Mn3FeNi2 (P4/mmm), +1.5% biaxial strain in the (110) plane | DFT (r2SCAN) (remark: without LO-TO splitting) | highest optical phonon frequency at Γ 300 cm-1